Crystal & Space group & System & Theory & Remark & Formation energy [eV] \\
\hline
Ca$_2$RhPt$_3$Si$_4$ & P$\bar{4}$m2 & neutral silicon vacancy (site 1 of 3), 40 atoms per supercell, pure elements as reference & DFT-LDA & doubtful: it includes the strain energy of another functional's geometry & 1.67 \\
ordered Rb$_{0.75}$K$_{0.25}$H & Pm$\bar{3}$m & neutral hydrogen vacancy (next to 6 Rb), 32 atoms per supercell, pure elements as reference & DFT (PBEsol) & - & 0.99 \\
ordered Cd$_{0.75}$Zn$_{0.25}$O & Cmmm & neutral zinc vacancy, 32 atoms per supercell, pure elements as reference & DFT (PBEsol) & - & 3.89 \\
Au$_2$Ag$_2$In & R3m & neutral silver vacancy (next to 9 Ag and 3 In), 35 atoms per supercell, pure elements as reference & DFT (PBEsol) & - & 0.75 \\
Ga$_3$Al$_2$N$_2$P$_3$ & I$\bar{4}$m2 & neutral lithium at an interstitial site, 50 atoms per supercell, pure elements as reference & OFR2 & doubtful: it includes the strain energy of another functional's geometry & -0.41 \\
BaSrGe2 & Pmc21 & neutral Ba vacancy, 32-atom cell, from the pure elements & SevenNet-0 (machine-learned potential) & - & 1.77 \\
Au$_2$Ga$_2$Sb & P6$_3$/mmc & neutral antimony-on-gold antisite defect, 30 atoms per supercell, pure elements as reference & HSE06 hybrid DFT & doubtful: it includes the strain energy of another functional's geometry & 0.85 \\
La$_4$IrPdTe$_2$ & P2/m & neutral tellurium-on-iridium antisite defect, 32 atoms per supercell, pure elements as reference & optB88-vdW & doubtful: it includes the strain energy of another functional's geometry & -1.59 \\
Sc$_2$Ag$_2$SnS$_6$ & C2/m & neutral sulfur-on-silver antisite defect, 33 atoms per supercell, pure elements as reference & r2SCAN+SOC & doubtful: it includes the strain energy of another functional's geometry & 1.79 \\
NaSr$_2$Ta$_3$O$_9$ & P$\bar{3}$m1 & neutral sodium-on-strontium antisite defect, 30 atoms per supercell, pure elements as reference & BEEF-vdW & doubtful: it includes the strain energy of another functional's geometry & 0.93 \\
CaScAsO & Pmma & neutral arsenic-on-scandium antisite defect, 32 atoms per supercell, pure elements as reference & r2SCAN meta-GGA & - & 5.44 \\
CrFe$_4$Rh & F$\bar{4}$3m & neutral rhodium vacancy, 24 atoms per supercell, pure elements as reference & PET-OMat-S (machine-learned potential) & - & 2.90 \\
TiV$_3$C$_2$Ge$_2$ & P3m1 & neutral germanium-on-vanadium antisite defect (site 2 of 3), 32 atoms per supercell, pure elements as reference & r2SCAN meta-GGA & - & 4.92 \\
trinickel silicide (Ni$_3$Si) & I4/mmm & neutral silicon vacancy, Ni-rich case, periodic cell with 32 atoms & r2SCAN meta-GGA & - & 1.58 \\
NbTi3Si3Ge & Pm & neutral Nb vacancy, 32-atom cell, from the pure elements & DFT (PBEsol) & doubtful: the cell, or its vacuum, may be too small for this result & 1.48 \\
LiScNiSi & F$\bar{4}$3m & neutral lithium-on-scandium antisite defect, 32 atoms per supercell, pure elements as reference & PET-OMat-S (machine-learned potential) & - & 1.19 \\